| compound | symmetry | case | functional | result |
|---|---|---|---|---|
| CoPt₂ | I4/mmm | (110)-oriented surface, thickness t = 3.8 Å | GAM | density of electronic states g(E) within roughly 0.2 eV on either side of the Fermi level 1.395 states/eV per atom; electron spin polarization in an energy window around EF -72.20 %; largest local spin magnetic moment μ_spin 2.228 Bohr magnetons |
| Zr₂TaS₆ | C2/m | 2D sheet, 1 ML | vdW-DF-C09 | density of electronic states g(E) within roughly 0.2 eV on either side of the Fermi level 0.355 states/eV per atom |